{"formula": "amorphous Nb2O5", "case": "one Ne atom, at one cell's bottleneck, in a ring of 7 Nb and 7 O atoms, centred 1.89 Å from the nearest atom of the undisturbed glass, closest contact Ne to O 2.26 Å", "xc": "r²SCAN on r²SCAN+rVV10 geometries", "remark": "not checked against measurements; a learned potential made the glass", "permeation barrier (highest point on the lowest-barrier path through the glass, relative to the free gas) [eV]": 1.35, "migration energy Em (deepest site to the peak of the lowest-barrier path across the glass) [eV]": 1.38}
{"formula": "amorphous In-Ga-Zn oxide (In:Ga:Zn = 1:3:6)", "case": "O atom (bonded to 1 Ga and 3 Zn at 1.90 to 2.09 Å), defect-free, quenched sample 4", "xc": "LAK on r²SCAN geometries", "remark": "such values missed their lab check; a learned potential made the glass", "¹⁷O C_Q [MHz]": -1.95}
{"formula": "amorphous Si3N4 with 4.3 NH2 and 4.3 NH per nm²", "case": "etch step (*N)3Si(NH2) + HF(g) → (*N)2SiF(NH2) + *NH (HF breaking the Si-N back bond, with a neighbouring group of the surface as the proton's relay), at the Si that starts bonded to N at 1.72, N at 1.75, N at 1.77 and N at 1.77 Å, whose 1.77 Å bond breaks, 1.16 nm² cell", "xc": "HSE06-D3(BJ)//r²SCAN+rVV10", "remark": "its edge-sharing tetrahedra may be unusually reactive; one patch of a glass that a learned potential made; one site of one small amorphous model; the surface is metastable, as it has a lower form", "calculated Eg of the thin slab with adsorbed products, surface states included [eV]": 4.51}
{"formula": "amorphous In-Ga-Zn oxide (In:Ga:Zn = 1:1:2)", "case": "O atom (bonded to 1 In and 2 Ga; 2.88 Å from the defect) at an O vacancy (charge +2; the missing O was bonded to 2 Ga and 1 Zn; nearest metals Zn at 1.9 Å, Ga at 2.2 Å, Zn at 2.5 Å, Zn at 2.6 Å and Ga at 2.9 Å)", "xc": "DFT-r2SCAN", "remark": "not checked against measurements; a learned potential made the glass; includes a lasting rearrangement of the glass; without the cell's charged background, about 0.2 eV higher per unit of positive charge; with the core hole its sign may differ", "O 1s binding energy shift in the initial-state approximation, relative to the O mean in the pristine film [eV]": 0.08, "O 1s binding energy shift in the initial-state approximation, relative to the same atom without the defect [eV]": 0.37}
{"formula": "HI on the Al-terminated (100) surface of RuAl", "xc": "optB88-vdW//rev-vdW-DF2", "remark": "the same calculation in rev-vdW-DF2 missed its lab check on binding energies", "adsorption free energy in the harmonic approximation at 200 °C and 10 Pa [eV]": 0.65, "adsorption free energy in the harmonic approximation at 300 °C and 10 Pa [eV]": 0.86, "adsorption free energy in the harmonic approximation at 400 °C and 10 Pa [eV]": 1.07}
{"formula": "surface reaction Ta(NH2)Br2(ads) + H(ads) → Ta(NH2)Br(ads) + HBr(ads) on N-terminated ε-TaN(10-11)", "xc": "harmonic transition-state theory on optB88-vdW//rev-vdW-DF2", "remark": "the same calculation in rev-vdW-DF2 missed its lab check on barriers; no saddle, and the path may rise further", "lg(kf/s⁻¹) at 200 °C, site-normalised, unit coverages": -20.1, "lg(kf/s⁻¹) at 300 °C, site-normalised, unit coverages": -14.2, "lg(kf/s⁻¹) at 400 °C, site-normalised, unit coverages": -10.0, "log10 of the reverse rate constant in s⁻¹ at 300 °C, per site at unit coverages": 4.3}
{"formula": "dissociation of adsorbed C2H6 into C2H5* and H* on Si-terminated NbSi2(10-12)", "xc": "harmonic transition-state theory on optB88-vdW//rev-vdW-DF2", "remark": "the same calculation in rev-vdW-DF2 missed its lab check on barriers", "log10 kf(200 °C) in s⁻¹": -0.2, "log10 kf(300 °C) in s⁻¹": 1.7, "log10 kf(400 °C) in s⁻¹": 3.0, "log10 of the reverse rate constant in s⁻¹ at 300 °C, per site at unit coverages": 0.3, "log10 of the reaction probability per gas-surface collision at 300 °C": -9.9}
{"formula": "Ti(CH3CH(CH3)O) adsorbed on Al-terminated γ-TiAl(110)", "xc": "rev-vdW-DF2", "nearest-neighbor distance from adsorbate Ti to surface Ti [Å]": 2.48, "nearest-neighbour Ti_ads–Al_surf distance [Å]": 2.73, "nearest-neighbour O_ads–Al_surf distance [Å]": 1.91, "length of the C–C bond in the adsorbed state [Å]": 1.52, "d_Ti–O of the adsorbed species [Å]": 1.99, "d_C–O of the adsorbed species [Å]": 1.45}
{"formula": "AlNi", "sg": "#221", "case": "random distribution of interstitial carbon, defect-to-lattice-site ratio 2.8:100, DFT site search used to set the initial position", "xc": "DFT-PBEsol", "remark": "the interstitials may not be on their most stable site; many interstitials left their starting site", "typical spacing from one carbon atom to the closest other carbon atom [Å]": 4.27, "typical separation of C from its nearest Al neighbour [Å]": 1.89, "typical separation of C from its nearest Ni neighbour [Å]": 1.93, "typical spacing from one aluminum atom to the closest other aluminum atom [Å]": 2.81, "typical separation of Al from its nearest Ni neighbour [Å]": 2.45, "typical spacing from one nickel atom to the closest other nickel atom [Å]": 2.79}
{"formula": "Zr3As2", "sg": "#62", "case": "r²SCAN geometry, b < c < a setting", "xc": "r²SCAN + spin-orbit coupling", "ρ₀λ product along a (constant mean free path approximation) [×10⁻¹⁶ Ω m²]": 33.3, "b-axis ρ₀λ figure of merit in the constant-mean-free-path approximation [×10⁻¹⁶ Ω m²]": 40.0, "ρ₀λ product along c (constant mean free path approximation) [×10⁻¹⁶ Ω m²]": 27.3, "ρ·λ (constant-MFP model, with ρ taken as 3/Tr σ) [×10⁻¹⁶ Ω m²]": 32.7}
{"formula": "reaction Mo(CH2CHCH2)Cp(CO)2(g) + 9 H2O2(g) → Mo(s) + 10 CO2(g) + 14 H2(g)", "xc": "ωB97M(2) with measured sublimation enthalpies", "remark": "the same calculation in ωB97M-V missed its lab check", "reaction enthalpy at 298 K [eV]": -26.51}
{"formula": "3C-SiC (F-43m) with Sb on 3.7% of the C sites (1.8×10²¹ cm⁻³)", "case": "periodic array of neutral dopants, at the undoped r2SCAN lattice, no spin-orbit coupling", "xc": "HSE06 on r²SCAN geometries", "remark": "not checked against measurements", "shift of the conduction band minimum on doping, referenced to the host atomic cores [eV]": -0.243, "spectral weight retained by the conduction band edge [%]": 94, "Sb share of the CB edge [%]": 5.6}
{"formula": "a free-standing (111) film of 3 cation layers cut from monoclinic (P21/c) ZrO2", "case": "in-plane lattice relaxed, with areas as cut, bare", "xc": "r²SCAN+rVV10", "remark": "not checked against measurements", "mean Bader charge of the cations in cation layer 1, counted inward from the surface and averaged over the two faces [e]": 2.63, "mean Bader charge of the cations in cation layer 2, counted inward from the surface and averaged over the two faces [e]": 2.67}
{"formula": "oxygen vacancy near the a-Al2O3/a-InGa3Zn2O8 interface", "case": "1.3 Å into the amorphous Al2O3 from interface 2, total charge +2, reaction: H in the O vacancy + H on a nearby anion → the vacancy + H2", "xc": "DFT-HSE06", "remark": "one path at one site in one model; the reactants have a lower arrangement; not checked against measurements", "forward energy barrier [eV]": 0.84, "reaction energy [eV]": 0.41}
{"formula": "(0001) Al0.25Ga0.75N capped with Al2O3", "case": "Al atom (bonded to 2 O at 1.80 to 1.87 Å and 2 N at 1.88 to 1.90 Å; 1.9 Å from the defect's centre; 0.8 Å into the Al0.25Ga0.75N from the interface at the Ga face (0001) of Al0.25Ga0.75N) at an N vacancy (charge +1; 1.5 Å into the Al0.25Ga0.75N from the interface at the Ga face (0001) of Al0.25Ga0.75N) in a stack", "xc": "r²SCAN ΔSCF on HSE06 geometries", "remark": "atoms' shifts narrowly missed their lab check; one small model of the interface; the glass has partly ordered; includes a wider rearrangement of the stack; atoms move off their sites; the frozen core made Al's shifts 12% off in test molecules", "Al 2p core-level shift relative to the mean binding energy inside defect-free Al0.25Ga0.75N [eV]": 0.92}
{"formula": "gas-phase dissociative ionization e⁻ + BMe(OtBu) → BMe + OtBu⁺ (rearranged) + 2 e⁻", "xc": "ωB97M-V//ωB97X-D3(BJ)", "remark": "not checked against measurements", "thermodynamic threshold energy at 0 K [eV]": 10.45}
{"formula": "a free-standing (-111) film of 6 cation layers cut from monoclinic (P21/c) HfO2", "case": "bare, doped with 2 Dy for Hf and 1 O vacancy per 44 Å² cell, dopants in the outermost cation layer", "xc": "r²SCAN on r²SCAN+rVV10 geometries", "remark": "the same calculation in r2SCAN+rVV10 missed its lab check", "segregation energy from the film's middle (negative if favorable) [eV per Dy]": -1.174}
{"formula": "an isolated pair of neutral S and Se atoms", "case": "lowest electronic state found, relative to the separate atoms", "xc": "scalar-relativistic r²SCAN", "remark": "not checked against measurements", "interaction energy at a separation of 1.1 Å [eV]": 61.90, "interaction energy at a separation of 1.2 Å [eV]": 38.57, "interaction energy at a separation of 1.3 Å [eV]": 22.68, "interaction energy at a separation of 1.4 Å [eV]": 12.12, "interaction energy at a separation of 1.5 Å [eV]": 5.268, "interaction energy at a separation of 1.6 Å [eV]": 0.936}
{"formula": "perovskite BaTiO3", "case": "(111) film clamped to the lattice of SrRuO3, space group R3m, pseudocubic axes a ≤ b ≤ c", "xc": "r²SCAN+rVV10", "remark": "this method missed its lab check; the cell is polar, so this may be a frozen ferroelectric's response; r2SCAN+rVV10 missed a lab check of how strain shifts anatase's soft mode", "ω_soft (E ∥ a) [cm^-1]": 192, "soft-mode wavenumber along b [cm^-1]": 192, "frequency of the soft mode polarized along c [cm^-1]": 192, "Δε_soft/ε_ion along a": 0.18, "fractional soft-mode contribution to ε_ion along b": 0.18, "Δε_soft/ε_ion along c": 0.76}
{"formula": "AbC AcB-stacked antiparallel bilayer SnS2", "case": "biaxial strain ε = -2%, site order: bottom to top, uppercase = anion", "xc": "optB86b-vdW", "remark": "not checked against measurements", "ΔV (top vacuum − bottom vacuum) [mV]": 10.4, "interlayer shear mode (SM) frequency for rigid layers [cm^-1]": 19.0, "wavenumber of the rigid-layer breathing mode [cm^-1]": 32.2, "ΔV (electrostatic potential averaged over atomic sites, top layer − bottom layer) [mV]": 11.2}
{"formula": "wurtzite AlN with substitutional Be on 18.8% of cations, charge-compensated by N vacancies on 6.25% of the N sublattice", "case": "fully relaxed, single Al39Be9N45 SQS", "xc": "DFT-PBEsol", "static dielectric constant perpendicular to c at fixed strain": 8.20, "εzz (static, z ∥ c) at constant strain": 9.74}
{"formula": "amorphous In-Ga-O with In:Ga = 1:5", "case": "O atom (bonded to 3 Ga; 3.16 Å from the defect) at interstitial H (charge +1; as a hydroxyl; nearest metals Ga at 2.3 Å, Ga at 2.4 Å, Ga at 2.5 Å, Ga at 2.8 Å and Ga at 3.4 Å)", "xc": "LAK on r²SCAN geometries", "remark": "such values missed their lab check; a learned potential made the glass; includes a lasting rearrangement of the glass", "¹⁷O C_Q [MHz]": 5.55}
{"formula": "amorphous InGaZnO4 of low density (4.75 g/cm³)", "case": "In atom (bonded to 5 O; to 6 O without the defect; 2.42 Å from the defect) at an O vacancy (charge 0; the missing O was bonded to 2 In and 1 Ga; nearest metals Ga at 1.9 Å, In at 1.9 Å, In at 2.4 Å, Zn at 3.3 Å and Zn at 3.4 Å)", "xc": "DFT-r2SCAN", "remark": "such values missed their lab check, which had only other elements; a learned potential made the glass; the structure isn't a minimum in HSE06", "¹¹⁵In NMR quadrupolar coupling parameter C_Q [MHz]": 182, "quadrupole asymmetry parameter η": 0.73}
{"formula": "non-crystalline In–Ga–Zn oxide with [In]:[Ga]:[Zn] = 2:1:2", "case": "O atom (neighbours Zn at 1.95 Å (which has 4 O), Zn at 1.97 Å (5 O), Zn at 1.98 Å (3 O), In at 2.21 Å (4 O); 2.68 Å from the defect) at interstitial H (charge -1; as H on metal; nearest metals Zn at 1.6 Å, In at 2.0 Å, Zn at 2.8 Å, Zn at 3.5 Å and Zn at 3.6 Å)", "xc": "LAK on r²SCAN geometries", "remark": "such values missed their lab check; a learned potential made the glass; usually not the lowest form at this charge", "¹⁷O C_Q [MHz]": 2.98, "quadrupole asymmetry parameter η": 0.60}
{"formula": "H-covered Si0.5Ge0.5(100) surface (2×1, 1 H on each dimer atom)", "case": "etch step (*Ge)2(*SiH)GeH + O(g) → (*Ge)2(*SiH)Ge• + OH(g) (O• taking H), periodic slab with a lateral area of 1.22 nm²", "xc": "HSE06-D3(BJ)//r²SCAN+rVV10", "remark": "not checked against measurements; one random arrangement of the alloy; other bonds change too", "reaction energy ΔEr (free reactants → free products) [eV]": -1.43}
{"formula": "clean Cu(111) surface", "case": "reaction SiH3(nBu) → C4H11Si* + H* (by C-H scission; SiH3(nBu) = butylsilane), A = 0.88 nm², P = 10 Pa", "xc": "transition-state theory on r²SCAN+rVV10", "remark": "this method missed its lab check on sticking probabilities; with estimated vibrations", "log10(ν / s⁻¹) of the reaction out of the adsorbed state at 250 °C": 12.7, "log k (base 10, k in s⁻¹) for the surface reaction from the adsorbed state at 250 °C": 2.0}
{"formula": "bare bixbyite In2O3(111)", "case": "reaction InCl3* + TMEDA(g) → InCl3(TMEDA)* (TMEDA = tetramethylethylenediamine) at a top In atom (originally bonded to 5 O), 1.78 nm² cell", "xc": "HSE06-D3(BJ)//r²SCAN+rVV10", "remark": "not checked against measurements; a state may be metastable; the last uptake includes an O atom's return to its site", "reaction energy for uptake of the ligand [eV]": -1.80}
{"formula": "splitting of W(CO)3(N2)⁺ in vacuum into neutral W(CO)3 and the N2 cation", "xc": "ωB97M-V//ωB97X-D3(BJ)", "remark": "not checked against measurements; far from the other functionals", "dissociation energy (T = 0 K) [eV]": 9.30}
{"formula": "α-Al2O3(0001) (initially bare) at a coverage of 2.9 HBr/nm²", "case": "reaction HBr(g) → HBr(surface, split or whole), lateral cell area of 1.37 nm²", "xc": "rev-vdW-DF2//r²SCAN+rVV10", "remark": "not checked against measurements", "mean differential reaction energy over the range from zero to this coverage [eV]": -2.01, "interval-averaged reaction energy (coverage from 0.7/nm² to the current coverage) [eV]": -2.00}
{"formula": "bare Ir(111)", "case": "reaction MoF6 → MoF5* + F* (dissociative adsorption), 1.02 nm² cell", "xc": "transition-state theory on RPBE//r²SCAN+rVV10", "remark": "r2SCAN+rVV10 missed its lab check on barriers; a lower path may exist; other bonds change too", "lg(r/s⁻¹) per free surface site, gas → TS, 1 Torr, 100 °C": -17.3, "lg(r/s⁻¹) per free surface site, gas → TS, 1 Torr, 200 °C": -13.5, "lg(r/s⁻¹) per free surface site, gas → TS, 1 Torr, 300 °C": -11.0, "lg(r/s⁻¹) per free surface site, gas → TS, 1 Torr, 400 °C": -9.2}
{"formula": "gaseous FeMe2", "case": "name: dimethyliron", "xc": "ωB97M-V//ωB97X-D3(BJ)", "GS spin multiplicity": 5}
{"formula": "amorphous In-Zn-O with In:Zn = 1:1", "case": "O atom (bonded to 3 In and 1 Zn; 3.03 Å from the defect) at an O vacancy holding one H (charge +1; as H on metal; the missing O was bonded to 1 In and 3 Zn; nearest metals Zn at 1.9 Å, Zn at 2.0 Å, Zn at 2.1 Å, Zn at 2.7 Å and In at 3.0 Å)", "xc": "DFT-r2SCAN", "remark": "not checked against measurements; a learned potential made the glass; includes a lasting rearrangement of the glass; without the cell's charged background, about 0.2 eV higher per unit of positive charge; with the core hole its sign may differ", "O 1s binding energy shift in the initial-state approximation, relative to the O mean in the pristine film [eV]": -0.20, "O 1s binding energy shift in the initial-state approximation, relative to the same atom without the defect [eV]": -0.08}